AgCuZnSnTe4 (#40); HSE (remark: doubtful: it includes the strain energy of another functional's geometry); formation enthalpy -0.30 eV/atom
potassium gold hafnium telluride K2Au2HfTe4 (#21); r²SCAN; formation enthalpy -0.76 eV/atom